Computed values

1. a-SiO2 (4.1 OH/nm²), HfCl4 adsorbed on a full inhibitor layer of dichlorodimethylsilane (bound by SiMe2Cl2 + H* → SiC2H6Cl* + HCl; 2.8 per nm²), in-plane cell area 1.45 nm²: ωB97M-V//r2SCAN+rVV10 (remark: not checked against measurements; one patch of a glass that a learned potential made; the slab has a lower form) molecular E_ads, negative for exothermic adsorption -0.58 eV